Computed values

When antipolar orthorhombic ZrO2 is calculated with r²SCAN0, the calculated band-gap energy is 6.6 eV. Experiment gives ZrO2 (phase not stated) a band gap of 5.8 eV.